{"formula": "Bi2TeSe2", "sg": "P3m1", "xc": "r2SCAN with spin-orbit coupling", "valence-band-edge spin splitting calculated with r²SCAN [meV]": 95, "α_R (VBM, r2SCAN) [eV Å]": 1.97, "r²SCAN VB-edge uniaxial spin fraction [%]": 50, "spin splitting at the bottom of the conduction band with the r2SCAN meta-GGA [meV]": 153, "CBM Rashba splitting parameter calculated with r²SCAN [eV Å]": 3.11}
{"formula": "Pb2BaI6", "sg": "R-3", "xc": "r2SCAN with spin-orbit coupling", "valence-band-edge spin splitting calculated with r²SCAN [meV]": 0.000, "α_R (VBM, r2SCAN) [eV Å]": 0.00, "spin splitting at the bottom of the conduction band with the r2SCAN meta-GGA [meV]": 0.000, "CBM Rashba splitting parameter calculated with r²SCAN [eV Å]": 0.00, "r2SCAN VBM valley splitting [meV]": 0.000}
{"formula": "NaTaSe2", "sg": "P63/mmc", "xc": "r2SCAN with spin-orbit coupling", "valence-band-edge spin splitting calculated with r²SCAN [meV]": 0.000, "α_R (VBM, r2SCAN) [eV Å]": 0.00, "spin splitting at the bottom of the conduction band with the r2SCAN meta-GGA [meV]": 0.000, "CBM Rashba splitting parameter calculated with r²SCAN [eV Å]": 0.00, "r2SCAN VBM valley splitting [meV]": 0.000}
{"formula": "HgCsCl3", "sg": "I4/mcm", "xc": "r2SCAN with spin-orbit coupling", "valence-band-edge spin splitting calculated with r²SCAN [meV]": 0.000, "α_R (VBM, r2SCAN) [eV Å]": 0.00, "spin splitting at the bottom of the conduction band with the r2SCAN meta-GGA [meV]": 0.000, "CBM Rashba splitting parameter calculated with r²SCAN [eV Å]": 0.00, "r2SCAN VBM valley splitting [meV]": 0.000}
{"formula": "vacancy-ordered double perovskite cesium hexabromopalladate(IV)", "xc": "r2SCAN with spin-orbit coupling", "valence-band-edge spin splitting calculated with r²SCAN [meV]": 0.000, "α_R (VBM, r2SCAN) [eV Å]": 0.00, "spin splitting at the bottom of the conduction band with the r2SCAN meta-GGA [meV]": 0.000, "CBM Rashba splitting parameter calculated with r²SCAN [eV Å]": 0.00, "r2SCAN VBM valley splitting [meV]": 0.000}
{"formula": "Na6Pt3H10", "sg": "Fmmm", "xc": "r2SCAN with spin-orbit coupling", "valence-band-edge spin splitting calculated with r²SCAN [meV]": 0.000, "α_R (VBM, r2SCAN) [eV Å]": 0.00, "spin splitting at the bottom of the conduction band with the r2SCAN meta-GGA [meV]": 0.000, "CBM Rashba splitting parameter calculated with r²SCAN [eV Å]": 0.00, "r2SCAN VBM valley splitting [meV]": 0.000}
{"formula": "NiZr2S4", "sg": "Cm", "xc": "r2SCAN with spin-orbit coupling", "valence-band-edge spin splitting calculated with r²SCAN [meV]": 2, "α_R (VBM, r2SCAN) [eV Å]": 0.10, "r²SCAN VB-edge uniaxial spin fraction [%]": 53, "r²SCAN-calculated overall uniaxial share of spin polarisation at the valence band edge [%]": 51, "spin splitting at the bottom of the conduction band with the r2SCAN meta-GGA [meV]": 7}
{"formula": "AuHgSCl", "sg": "Pbcm", "xc": "r2SCAN with spin-orbit coupling", "valence-band-edge spin splitting calculated with r²SCAN [meV]": 0.000, "α_R (VBM, r2SCAN) [eV Å]": 0.00, "spin splitting at the bottom of the conduction band with the r2SCAN meta-GGA [meV]": 0.000, "CBM Rashba splitting parameter calculated with r²SCAN [eV Å]": 0.00, "r2SCAN VBM valley splitting [meV]": 0.000}
{"formula": "bismuth tellurochloride", "sg": "P63mc", "xc": "r2SCAN with spin-orbit coupling", "valence-band-edge spin splitting calculated with r²SCAN [meV]": 164, "α_R (VBM, r2SCAN) [eV Å]": 1.96, "r²SCAN VB-edge uniaxial spin fraction [%]": 50, "spin splitting at the bottom of the conduction band with the r2SCAN meta-GGA [meV]": 99, "CBM Rashba splitting parameter calculated with r²SCAN [eV Å]": 1.74}
{"formula": "NaSbSe2", "sg": "Cc", "xc": "r2SCAN with spin-orbit coupling", "valence-band-edge spin splitting calculated with r²SCAN [meV]": 63, "α_R (VBM, r2SCAN) [eV Å]": 0.49, "r²SCAN VB-edge uniaxial spin fraction [%]": 72, "spin splitting at the bottom of the conduction band with the r2SCAN meta-GGA [meV]": 44, "r2SCAN VBM valley splitting [meV]": 0.000}
{"formula": "AlAuTi", "sg": "F-43m", "xc": "r2SCAN with spin-orbit coupling", "valence-band-edge spin splitting calculated with r²SCAN [meV]": 7, "spin splitting at the bottom of the conduction band with the r2SCAN meta-GGA [meV]": 7, "CBM Rashba splitting parameter calculated with r²SCAN [eV Å]": 0.22, "proportion of conduction band edge spin polarization along one axis, r2SCAN meta-GGA [%]": 50, "r2SCAN overall share of conduction-band-edge spins along a single axis [%]": 33}
{"formula": "PbF2", "sg": "P-62c", "xc": "r2SCAN with spin-orbit coupling", "valence-band-edge spin splitting calculated with r²SCAN [meV]": 0.000, "spin splitting at the bottom of the conduction band with the r2SCAN meta-GGA [meV]": 0.000, "CBM Rashba splitting parameter calculated with r²SCAN [eV Å]": 0.00, "r2SCAN VBM valley splitting [meV]": 0.000}
{"formula": "Au3BiS3", "sg": "R3c", "xc": "r2SCAN with spin-orbit coupling", "valence-band-edge spin splitting calculated with r²SCAN [meV]": 30, "α_R (VBM, r2SCAN) [eV Å]": 0.41, "r²SCAN VB-edge uniaxial spin fraction [%]": 50, "r²SCAN-calculated overall uniaxial share of spin polarisation at the valence band edge [%]": 50, "spin splitting at the bottom of the conduction band with the r2SCAN meta-GGA [meV]": 333}
{"formula": "HgBiOS", "sg": "C2/m", "xc": "r2SCAN with spin-orbit coupling", "valence-band-edge spin splitting calculated with r²SCAN [meV]": 0.000, "α_R (VBM, r2SCAN) [eV Å]": 0.00, "spin splitting at the bottom of the conduction band with the r2SCAN meta-GGA [meV]": 0.000, "CBM Rashba splitting parameter calculated with r²SCAN [eV Å]": 0.00, "r2SCAN VBM valley splitting [meV]": 0.000}
{"formula": "HgTl2Cl4", "sg": "P4/mmm", "xc": "r2SCAN with spin-orbit coupling", "valence-band-edge spin splitting calculated with r²SCAN [meV]": 0.000, "α_R (VBM, r2SCAN) [eV Å]": 0.00, "spin splitting at the bottom of the conduction band with the r2SCAN meta-GGA [meV]": 0.000, "CBM Rashba splitting parameter calculated with r²SCAN [eV Å]": 0.00, "r2SCAN VBM valley splitting [meV]": 0.000}
{"formula": "bismuth triborate", "sg": "C2", "xc": "r2SCAN with spin-orbit coupling", "valence-band-edge spin splitting calculated with r²SCAN [meV]": 46, "α_R (VBM, r2SCAN) [eV Å]": 0.36, "r²SCAN VB-edge uniaxial spin fraction [%]": 100, "r²SCAN-calculated overall uniaxial share of spin polarisation at the valence band edge [%]": 100, "spin splitting at the bottom of the conduction band with the r2SCAN meta-GGA [meV]": 99}
{"formula": "PbHgCs2", "sg": "Cmcm", "xc": "r2SCAN with spin-orbit coupling", "valence-band-edge spin splitting calculated with r²SCAN [meV]": 0.000, "α_R (VBM, r2SCAN) [eV Å]": 0.00, "spin splitting at the bottom of the conduction band with the r2SCAN meta-GGA [meV]": 0.000, "CBM Rashba splitting parameter calculated with r²SCAN [eV Å]": 0.00, "r2SCAN VBM valley splitting [meV]": 0.000}
{"formula": "BaTlBr3", "sg": "Pnma", "xc": "r2SCAN with spin-orbit coupling", "valence-band-edge spin splitting calculated with r²SCAN [meV]": 0.000, "α_R (VBM, r2SCAN) [eV Å]": 0.00, "spin splitting at the bottom of the conduction band with the r2SCAN meta-GGA [meV]": 0.000, "CBM Rashba splitting parameter calculated with r²SCAN [eV Å]": 0.00, "r2SCAN VBM valley splitting [meV]": 0.000}
{"formula": "SnGa2Ge2Te3", "sg": "R3m", "xc": "r2SCAN with spin-orbit coupling", "valence-band-edge spin splitting calculated with r²SCAN [meV]": 8, "α_R (VBM, r2SCAN) [eV Å]": 0.36, "r²SCAN VB-edge uniaxial spin fraction [%]": 50, "r²SCAN-calculated overall uniaxial share of spin polarisation at the valence band edge [%]": 50, "spin splitting at the bottom of the conduction band with the r2SCAN meta-GGA [meV]": 0.000}
{"formula": "ordered ZrI1.25Br0.75", "sg": "Pm", "xc": "r2SCAN with spin-orbit coupling", "valence-band-edge spin splitting calculated with r²SCAN [meV]": 19, "spin splitting at the bottom of the conduction band with the r2SCAN meta-GGA [meV]": 2, "r2SCAN VBM valley splitting [meV]": 19}
{"formula": "Pb4Ba3Te5Se2", "sg": "R-3m", "xc": "r2SCAN with spin-orbit coupling", "valence-band-edge spin splitting calculated with r²SCAN [meV]": 0.000, "α_R (VBM, r2SCAN) [eV Å]": 0.00, "spin splitting at the bottom of the conduction band with the r2SCAN meta-GGA [meV]": 0.000, "CBM Rashba splitting parameter calculated with r²SCAN [eV Å]": 0.00, "r2SCAN VBM valley splitting [meV]": 0.000}
{"formula": "BiSbB2O6", "sg": "Pc", "xc": "r2SCAN with spin-orbit coupling", "valence-band-edge spin splitting calculated with r²SCAN [meV]": 78, "α_R (VBM, r2SCAN) [eV Å]": 0.26, "r²SCAN VB-edge uniaxial spin fraction [%]": 80, "r²SCAN-calculated overall uniaxial share of spin polarisation at the valence band edge [%]": 80, "spin splitting at the bottom of the conduction band with the r2SCAN meta-GGA [meV]": 170}
{"formula": "Tc2WCsAs3", "sg": "P21/m", "xc": "r2SCAN with spin-orbit coupling", "valence-band-edge spin splitting calculated with r²SCAN [meV]": 0.000, "α_R (VBM, r2SCAN) [eV Å]": 0.00, "spin splitting at the bottom of the conduction band with the r2SCAN meta-GGA [meV]": 0.000, "CBM Rashba splitting parameter calculated with r²SCAN [eV Å]": 0.00, "r2SCAN VBM valley splitting [meV]": 0.000}
{"formula": "LuNa3Sb2", "sg": "I-42d", "xc": "r2SCAN with spin-orbit coupling", "valence-band-edge spin splitting calculated with r²SCAN [meV]": 50, "α_R (VBM, r2SCAN) [eV Å]": 0.49, "r²SCAN VB-edge uniaxial spin fraction [%]": 100, "r²SCAN-calculated overall uniaxial share of spin polarisation at the valence band edge [%]": 50, "spin splitting at the bottom of the conduction band with the r2SCAN meta-GGA [meV]": 0.000}